Computed values

monoclinic HfO₂, C-vacancy pair (C_O–Va_O), O sites with 4 Hf ligands, mean bond length 2.20 Å, and 3 Hf ligands, mean bond length 2.08 Å, net spin moment 1 μB when the charge is +1 and 0 μB when it is 0 | HISS (remark: one charge is never the lowest (negative U)) | generalised configuration coordinate offset ΔQ between the +1 and 0 charge states: 3.05 amu^½ Å | ΔR_max between charge states +1 and 0: 0.11 Å